Q: What does PBE give for PbBi₂SnO₆ (R32, #155) (at 7.5 GPa)?
A: The calculated Eg^dir is 0.742 eV.

Task: estimate the LDA result for Zr₂TiSnS₈ (C2/m, #12) (+1.6% biaxial strain in the (100) plane).
Answer: atomic volume 21.4 A^3/atom

Q: What does PBE give for Ta₃AlC₂ MAX phase (+1% biaxial strain in the (0001) plane)?
A: The density of states within about 0.4 eV of the Fermi energy is 0.224 states/eV per atom.

Task: estimate the PBEsol result for RhAgCuIn (Pmmm).
Answer: ΔEf -0.14 eV per atom

Task: estimate the HSE06@PBE result for ordered Mg₀.₅Zn₀.₅Te (R3m, #160) (-1.5% uniaxial strain along [11-20]).
Answer: calculated band gap 2.14 eV

Q: What does PBE+U give for BaYCo₄O₇ (Cmc2₁, #36)?
A: The largest on-site spin moment is 2.940 μB.
Measurements on BaYCo4O7 (orthorhombic Pbn2_1, Pna21) find an ordered moment of 2.19 μB (for Co, 2 K, Co in kagome layers, neutron diffraction).

Task: estimate the SevenNet-l3i5 (machine-learned potential) result for half-Heusler MnCoSb (F-43m, #216) (remark: without LO-TO splitting).
Answer: top zone-centre optical mode 204 cm^-1

Q: What does PET-MAD-S 1.6 (machine-learned potential) give for AuAgPb₃ (C2, #5) (-4.5% uniaxial strain along [001])?
A: The atomic volume is 26.5 A^3/atom.